Calculated properties

Calculations on the reaction CuI* → Cu* + I* on Al/Cu-terminated η2-CuAl(001) (axes b < c < a) with optB88-vdW//rev-vdW-DF2 (remark: this method puts whole depositions too far uphill) yield a reaction energy (each species adsorbed separately) of 0.23 eV. With rev-vdW-DF2, we obtain for the step Ti(CH₃)₂* + H* → Ti(CH₃)* + CH₄* on the C54 TiSi₂(131) surface terminated by Si/Ti (setting a < b < c) (remark: this method puts whole depositions too far uphill) a reaction energy (each species adsorbed separately) of 0.58 eV. With optB88-vdW//rev-vdW-DF2, we obtain for the reaction of Al(C₂H₅)* with H* forming Al* and C₂H₆* on Al/Ru-terminated RuAl(110) (remark: this method puts whole depositions too far uphill) a reaction energy (each species adsorbed separately) of 0.29 eV. With rev-vdW-DF2, we obtain for the reaction Al(N(CH3)2)2(iPr-amd)* → Al(N(CH3)2)2* + iPr-amd* on Al/Cu-terminated θ-CuAl2(101) (iPr-amd: N,N'-diisopropylacetamidinate) (remark: this method puts whole depositions too far uphill) a reaction energy (each species adsorbed separately) of 0.05 eV. With HSE06-D3(BJ)//r²SCAN+rVV10, we obtain for the etch step (*Si)3Si(OH) + OH(g) → Si-O-Si, with the radical bridging the two atoms whose bond has parted (OH• breaking the Si-Si back bond) on H-terminated Si(111) with one H per top-layer Si atom (in-plane supercell area: 1.15 nm2) (remark: not checked against measurements; its electronic state is in doubt) a reaction energy (from the separated reactants to the product) of -1.84 eV. With PBE0-D3(BJ) on r²SCAN+rVV10 geometries, we obtain for the reaction Ca-O + HF → Ca-F + H-O of one molecule with one Ca-O bond in a-CaMgSi₂O₆ (at one typical 2.26 Å bond of the attacked CaO6 unit, leaving-group O attached to 1 Si and 3 Ca, its other bonds at 90°, 117° and 127° to this one) (remark: the same calculation in r2SCAN+rVV10 missed its lab check on reaction energies; a learned potential made the glass; other bonds change too; the search is unsure in glasses with a metal; the molecule falls apart with no barrier; the attacked bond doesn't fully break; includes a lasting rearrangement of the glass) a reaction energy (from the free gas and the empty glass, negative if favourable) of 0.16 eV. Calculations on the ligand transfer F* + NbCl5 → Cl* + NbFCl4, which hands Cl to a top Zn atom (originally bonded to 5 F) on ZnF₂ (110) (in-plane supercell area: 1.65 nm2) with r²SCAN+rVV10 (remark: not checked against measurements; the product has a lower form) yield a reaction energy (from the separated reactants to the separated products) of 0.03 eV and a desorption energy of the gaseous product of 1.85 eV. With rev-vdW-DF2, we obtain for the reaction IrCp(CO)* → Ir(Cp)* + CO* on Ir(100) (remark: this method puts whole depositions too far uphill; an adsorbate's ring lies on the surface, and has nearly left its metal) a reaction energy (each species adsorbed separately) of -0.32 eV. With RPBE//r²SCAN+rVV10, we obtain for the etch step *TaOCl + *Cl → TaOCl2(g) (the Ta is an adatom, and takes Cl from the terrace) on Cl-covered Ta(110) (3.3 Cl atoms per nm² on the terrace) (in-plane supercell area: 1.23 nm2) (remark: not checked against measurements) a reaction energy (to the adsorbed products, before desorption) of 0.99 eV and a reaction energy (to the adsorbed product in its lowest form found) of 0.59 eV. With rev-vdW-DF2, we obtain for the reaction Al(N(CH3)2)(iPr-amd)* → Al(iPr-amd)* + N(CH3)2* on Al-terminated Ni2Al3(10-11) (iPr-amd: N,N'-diisopropylacetamidinate) (remark: this method puts whole depositions too far uphill) a reaction energy (each species adsorbed separately) of -0.09 eV. Calculations on the reaction H* + H* → H2(g) (recombinative desorption) at two neighbouring rebonded atoms at a step's foot (Si-H and Ge-H) on otherwise Cl-covered Si(001)-2×1 with rebonded SB steps (4.73 nm² cell) with r²SCAN+rVV10 (remark: not checked against measurements) yield a reaction energy (to the separated products) of 2.02 eV, a reaction energy (to the adsorbed products, before desorption) of 1.97 eV and a desorption energy of the gaseous product of 0.05 eV. With r²SCAN+rVV10//rev-vdW-DF2, we obtain for the reaction Rh(acac)(CO)2* → Rh(CH3C(O)CHC(CH2)O)(CO)2* + H* on Rh(100) (acac: acetylacetonate) (remark: this method puts whole depositions too far uphill) a reaction energy (each species adsorbed separately) of -0.26 eV.